{"compound": "V₂CaBa₂Si₄O₁₄", "space_group": "P1", "method": "HSE06", "maximum absolute local magnetic moment on V (atomic-sphere integration) [Bohr magnetons]": 1.44}